Simulation summary

formula & case & theory & remark & result \\
\hline
clean Ru(0001) surface & surface Ru atom (bonded to 9 Ru, and to Cl and Hf of the adsorbate; level with the adsorbate-free surface's top heavy atom) beside intact adsorbed HfCl4, adsorption density 0.99 nm⁻² & RPBE ΔSCF on r2SCAN+rVV10 geometries & its lab check passed, but had no case like this & binding energy of the Ru 3d5/2 photoemission line (zero at the Fermi level, calibrated using one measured line) 279.76 eV; XPS chemical shift of Ru 3d5/2 from the substrate component -0.23 eV \\
clean (110)-oriented RuAl surface & surface Ru atom (bonded to 2 H, 6 Al and 4 Ru; 0.1 Å above the adsorbate-free surface's top heavy atom; one of 3 alike) beside reacted trisilylamine (split into H4NSi3 (on Al and Ru) and 5 × H (on Ru)), adsorption density 1.00 nm⁻² & RPBE ΔSCF on r2SCAN+rVV10 geometries & its lab check passed, but had no case like this; its calibration, in a metal, may not carry over; other products may be lower & binding energy of the Ru 3d5/2 photoemission line (zero at the Fermi level, calibrated using one measured line) 278.75 eV \\